Computed values

At the r2SCAN+rVV10//rev-vdW-DF2 level, AlCl3* dissociation into AlCl2* and Cl* on Al-terminated RuAl(100) with 13.0 preadsorbed F atoms per nm² (simulation cell of 1.07 nm² in the surface plane) (remark: the same calculation in rev-vdW-DF2 missed its lab check on clean surfaces' barriers; the surface itself rearranges; the layer rearranges into a higher form than its reference, and a lower one may exist; the barrier may be too high, as the path starts above the reactants' lowest state; the saddle has no imaginary mode on a rigid slab) shows an energy barrier for the surface reaction from the adsorbed initial state of 0.22 eV.
At the rev-vdW-DF2 level, O2* → 2 O* on CH3-precovered Ru(0001) (5.9 CH3/nm²) (simulation cell of 1.02 nm² in the surface plane) (remark: this method missed its lab check on clean surfaces' barriers; an adsorbed state may be short-lived) shows an energy barrier for the surface reaction from the adsorbed initial state of 0.05 eV.